{"formula": "pristine am-InGaZnO₄ surface", "case": "Ga atom (in C4H10Ga; bonded to 2 C, and to 2 O of the surface) of reacted GaEt3 (split into C4H10Ga (on O) and C2H5 (on Ga)), coverage 0.86 per nm²", "xc": "HSE06 ΔSCF on r2SCAN+rVV10 geometries", "remark": "not checked against measurements; one small patch, and a learned potential made the glass; other products may be lower", "core-level Ga 2p3/2 binding-energy shift (relative to Ga bonded to 3 C in gaseous GaEt3) [eV]": -0.57}
{"formula": "bare GaAs(110)", "case": "surface Ga atom (bonded to 3 As, and to Br of the adsorbate; 0.2 Å below the adsorbate-free surface's top heavy atom) beside reacted HBr (split into Br (on Ga) and H (on As)), coverage 0.74 per nm²", "xc": "r2SCAN ΔSCF on r2SCAN+rVV10 geometries", "remark": "its lab check passed, but had no case like this; other products may be lower", "Ga 2p3/2 core-level shift with respect to the substrate line [eV]": -0.25, "initial-state term of ΔEB(Ga 2p3/2) relative to the substrate line [eV]": -0.57, "ΔBE_final(Ga 2p3/2) vs. substrate peak [eV]": 0.32}
{"formula": "dried amorphous SiO₂ surface with strained, exposed Si and a free OH density of 1.4 nm⁻²", "case": "Ga atom (in C2H6Ga; bonded to 2 C, and to O of the surface) of reacted GaMe3 (split into C2H6Ga (on O) and CH3 (on Si)), coverage 0.69 per nm²", "xc": "PBEsol ΔSCF on r2SCAN+rVV10 geometries", "remark": "not checked against measurements; one small patch, and a learned potential made the glass; the surface is metastable, as it has a lower form; other products may be lower", "Ga 2p3/2 binding energy shift relative to Ga bonded to 3 C in gas-phase trimethylgallium [eV]": 0.43}
{"formula": "clean GaN(101̄0)", "case": "surface Ga atom (bonded to 3 N, and to F of the adsorbate; level with the adsorbate-free surface's top heavy atom) beside reacted HF (split into F (on Ga) and H (on N)), coverage 1.01 per nm²", "xc": "PBEsol ΔSCF on r2SCAN+rVV10 geometries", "remark": "its lab check passed, but had no case like this; other products may be lower", "Ga 2p3/2 core-level shift with respect to the substrate line [eV]": 0.36}
{"formula": "beta-Ga₂O₃ (010) (clean surface)", "case": "surface Ga atom (bonded to 3 O; 0.4 Å below the surface's top heavy atom; one of 4 alike)", "xc": "HSE06 ΔSCF on r2SCAN+rVV10 geometries", "remark": "its lab check passed, but had no case like this; the surface is metastable, as it has a lower form", "Ga 2p3/2 core-level shift with respect to the substrate line [eV]": 0.51}